Simulation summary

Crystal	Space group	Case	Theory	Result
Re$_3$Ni	P6$_3$/mmc	-	PBEsol	resistivity at 300 K 8.9 μΩ cm
TeI	C2/m	-	an independent-particle absorption spectrum (r2SCAN+rVV10, shifted to HSE06's gap)	birefringence at 589 nm 1.485; refractive index at 589 nm 4.80; calculated height of the onset of absorption above the band gap 0.33 eV
Be7Al2S10	C2	-	r2SCAN	energy of formation -1.20 eV per atom
SrPdGe$_2$	Cmcm	-	r2SCAN	resistivity at 300 K 32.5 μΩ cm
KC$_2$O$_3$F$_3$	P1	element: O	r2SCAN	mean screening shift of O 1s 3.94 eV
Na$_3$BO$_3$ (sodium orthoborate)	P2$_1$/c	-	r2SCAN	static permittivity 5.9
KAuS	Cmcm	-	r2SCAN, of the electrons alone	refractive index 2.084; birefringence 0.525
Ru$_3$Al$_2$Si$_2$	I4/mmm	-	r2SCAN	density 7.60 g/cm³; energy above competing phases 88 meV/atom; cohesive energy 5.71 eV/atom; states at Fermi level 0.11 per eV per atom